compound  case  theory  remark  zirconium-91 principal hyperfine coupling (smallest in magnitude) [MHz]  A(⁹¹Zr) principal value (middle in magnitude) [MHz]  A(⁹¹Zr) principal value (largest in magnitude) [MHz]
baddeleyite (ZrO2)  As_O, charge +2, spin 1/2, on the O site with 3 Zr at a mean 2.09 Å, about C1 symmetry, nucleus: Zr with 6 O at 2.03 to 2.34 Å and 1 As at 2.86 Å, 2.86 Å from the atom with the most spin  DFT-HSE06  this charge is never the stable one; the isotropic part is numerically unsure by about 3 MHz; the isotropic part lacks core polarization  -28.6  -30.6  -59.8